Within transition-state theory on optB88-vdW//r²SCAN+rVV10 (no better than guessing on published processes), the initial uptake of trimethylaluminium after the inhibitor (dimethylamino)trimethylsilane (100 Pa; a full layer wherever it stays) on pair of bare Ru(0001) and, as its reference, amorphous Al2O3 with 7.2 OH/nm² (precursor at 10 Pa) (remark: r2SCAN+rVV10 missed its lab check on sticking probabilities; first steps on ideal surfaces, not a film's selectivity; one patch of a glass that a learned potential made; the limits are for a further step that takes 1 s or no time; the slab has a lower form; this approach missed its lab check on selectivity; uptake on Ru(0001) is rough) is found to have a lower bound on log10(r_uptake on Ru(0001) / r_uptake on Al2O3) at 150 °C of 1.2 and an upper limit of the log10 uptake-rate ratio Ru(0001)/Al2O3 at 150 °C of 2.3.